rock salt-type SrO(001) with a W(110) overlayer by r2SCAN+rVV10 (remark: this method failed a lab check: a work of adhesion's change between two substrates) → work of separation W<sub>sep</sub> 1.25 J/m², effective work of adhesion min(W<sub>sep</sub>, 2γ_metal) 1.25 J/m², contact angle θ 133 °
CaMoO<sub>4</sub>(001)/PbTe(100) by r2SCAN+rVV10 with HSE06 band edges → VBO (CaMoO<sub>4</sub> − PbTe) -3.87 eV, CBO (CaMoO<sub>4</sub> − PbTe) 0.566 eV
NaErS<sub>2</sub>(10-14)/SrZnO<sub>2</sub>(001), fit 3 by r2SCAN+rVV10 with HSE06 band edges (remark: 4f levels left out) → VBO (NaErS<sub>2</sub> − SrZnO<sub>2</sub>) 0.799 eV, CBO (NaErS<sub>2</sub> − SrZnO<sub>2</sub>) 0.0820 eV
Er<sub>2</sub>MgGa<sub>2</sub>(301) surface (#127) by DFT-r2SCAN → surface energy γ 1.3 J/m²
P42/mnm MgF2(110) on Pn-3m SiC2N4(110) by r2SCAN+rVV10 with HSE06 band edges → VBO (MgF<sub>2</sub> − SiC<sub>2</sub>N<sub>4</sub>) -1.56 eV, CBO (MgF<sub>2</sub> − SiC<sub>2</sub>N<sub>4</sub>) 2.51 eV
Fm-3m MnSe(100) on P-43m Cu3TaSe4(100) by r2SCAN+rVV10 with HSE06 band edges → VBO (MnSe − Cu<sub>3</sub>TaSe<sub>4</sub>) 0.979 eV, CBO (MnSe − Cu<sub>3</sub>TaSe<sub>4</sub>) 0.782 eV
Hf3ZrO8 (P2) by DFT-HSE06 → computed smallest valence-to-conduction band separation at the same k-point 6.25 eV, computed E<sub>g</sub>^SOC 6.22 eV
Cs<sub>2</sub>S<sub>3</sub>(010) on a SrBi<sub>2</sub>Ta<sub>2</sub>O<sub>9</sub>(100) substrate by r2SCAN+rVV10 → work of separation W<sub>sep</sub> 0.600 J/m², smallest cross-interface atomic separation 2.71 Å, interface dipole potential -1.74 eV
rock salt-type TiN(110) with a Ca(111) overlayer by r2SCAN+rVV10 → work of separation W<sub>sep</sub> 2.69 J/m², effective work of adhesion min(W<sub>sep</sub>, 2γ_metal) 1.12 J/m², contact angle θ 0 °, equilibrium interfacial distance d<sub>0</sub> 1.83 Å
PtS<sub>2</sub> monolayer on a Cu(111) electrode by r2SCAN+rVV10 with HSE06 band edges (remark: this method failed a lab check: a barrier's change between two contacts, against spectra) → barrier height Φ<sub>Bn</sub> 1.01 eV, barrier height Φ<sub>Bp</sub> 1.64 eV
Au(111) on a Sr(0001) substrate by r2SCAN+rVV10 → work of separation W<sub>sep</sub> 2.28 J/m², smallest cross-interface atomic separation 2.91 Å, ΔΦ (Au relative to Sr) 2.44 eV
Ti<sub>3</sub>Al(10-10) on a BaS(100) substrate by r2SCAN+rVV10 (remark: this method failed a lab check: work of separation) → work of separation W<sub>sep</sub> 1.65 J/m²
MgS/ZnSe heterostructure, pseudomorphic on GaAs(110) by HSE06 + SOC → CBO (ZnSe − MgS) -0.597 eV, VBO (MgS − ZnSe) -1.62 eV, computed bandgap of MgS 4.53 eV, computed bandgap of ZnSe 2.32 eV
AuBr(001)/MoSe<sub>2</sub>(0001) by r2SCAN+rVV10 with HSE06 band edges → VBO (AuBr − MoSe<sub>2</sub>) -0.488 eV, CBO (AuBr − MoSe<sub>2</sub>) 0.615 eV
2D heterostructure BN/Bi<sub>2</sub>Se<sub>3</sub> by r2SCAN+rVV10 with HSE06 band edges (remark: this method failed a lab check: barrier for holes) → VBO (Bi<sub>2</sub>Se<sub>3</sub> − BN) 0.388 eV
Ag(111) on a cubic ZnS(110) substrate, fit 3 by r2SCAN+rVV10 with HSE06 band edges (remark: this method failed a lab check: a barrier's change between two metals on one substrate) → barrier height Φ<sub>Bn</sub> 1.51 eV, barrier height Φ<sub>Bp</sub> 1.89 eV [experiment: Ag on ZnS: Schottky barrier for electrons = 1.65 eV (300 K, n-type)]
ZrSi<sub>2</sub>(001) on a BaAgP(11-20) substrate, fit 4 by r2SCAN+rVV10 with HSE06 band edges (remark: this method failed a lab check: a barrier's change between two metals on one substrate) → barrier height Φ<sub>Bn</sub> 0.0915 eV, barrier height Φ<sub>Bp</sub> 0.643 eV
Ag<sub>2</sub>BaGeS<sub>4</sub>(001)/cubic C(100) by r2SCAN+rVV10 with HSE06 band edges → VBO (Ag<sub>2</sub>BaGeS<sub>4</sub> − C) 0.333 eV, CBO (Ag<sub>2</sub>BaGeS<sub>4</sub> − C) -3.35 eV
antifluorite-type Li<sub>2</sub>O(111) with an Ag(111) overlayer by r2SCAN+rVV10 → equilibrium interfacial distance d<sub>0</sub> 2.60 Å
P-3m1 CaZn2As2(10-11) on P-4m2 AlInP2(001) [zincblende (100)] by r2SCAN+rVV10 with HSE06 band edges → VBO (CaZn<sub>2</sub>As<sub>2</sub> − AlInP<sub>2</sub>) 0.927 eV, CBO (CaZn<sub>2</sub>As<sub>2</sub> − AlInP<sub>2</sub>) -0.0463 eV
MoSi (#198) by DFT-r2SCAN → density 7.19 g/cm³, energy above the convex hull of competing phases 107 meV per atom, E<sub>coh</sub> 5.47 eV atom⁻¹, DOS at the Fermi level 0.61 per eV per atom
Mo3Si on InAlP2(001) by r2SCAN with HSE06 band edges (remark: this method failed a lab check: a barrier's change between two contacts on one III–V crystal; this method failed a lab check: a barrier's change between two nitrides or other such compounds on Si or Ge) → barrier height Φ<sub>Bn</sub> 0.971 eV, barrier height Φ<sub>Bp</sub> 1.26 eV
Er<sub>2</sub>MgSi<sub>2</sub>(210) surface (#127) by DFT-r2SCAN → work function Φ 4.1 eV
R-3m RbSmS2(10-14) on Pn-3m Cu2O(110) by r2SCAN+rVV10 → work of separation W<sub>sep</sub> 1.21 J/m², smallest cross-interface atomic separation 2.10 Å, interface dipole potential -1.64 eV
BaMg<sub>2</sub>As<sub>2</sub>(0001)/Si(111) by r2SCAN+rVV10 with HSE06 band edges → VBO (BaMg<sub>2</sub>As<sub>2</sub> − Si) -0.162 eV, CBO (BaMg<sub>2</sub>As<sub>2</sub> − Si) 0.296 eV
I-42d MgGeAs2(110) on Fd-3m Ge(110) by r2SCAN+rVV10 → work of separation W<sub>sep</sub> 1.92 J/m², smallest cross-interface atomic separation 2.42 Å, interface dipole potential -0.367 eV
film of Hf<sub>3</sub>Fe on a-Al<sub>2</sub>O<sub>3</sub> by r2SCAN with HSE06 band edges (remark: a learned potential made the glass; doubtful) → barrier height Φ<sub>Bp</sub> 4.72 eV
FeSi<sub>2</sub>(110) on a Ba<sub>2</sub>TiO<sub>4</sub>(001) substrate by r2SCAN+rVV10 → work of separation W<sub>sep</sub> 1.35 J/m², smallest cross-interface atomic separation 1.76 Å, interface dipole potential 3.17 eV
Cu(Nb) solid solution by DFT-r2SCAN → SFE slope dγ_SF/dc -1.70 mJ/m² per at.%, γ<sub>SF</sub> of the pure metal 51.1 mJ/m², excess volume per solute atom 8.15 Å^3
film of Ta<sub>3</sub>Nb on a-ZrO<sub>2</sub> by r2SCAN with HSE06 band edges (remark: a learned potential made the glass; doubtful) → barrier height Φ<sub>Bp</sub> 3.98 eV
P dissolved in Cu at 600 K by DFT-r2SCAN → Gibbs energy of GB segregation -0.867 eV, segregation energy at the most favorable site -1.05 eV, excess volume per solute atom 1.30 Å^3
P4/nmm Bi2OS2(001) on Fd-3m Ge(110), fit 2 by r2SCAN+rVV10 → work of separation W<sub>sep</sub> 0.703 J/m², smallest cross-interface atomic separation 2.32 Å, interface dipole potential -0.346 eV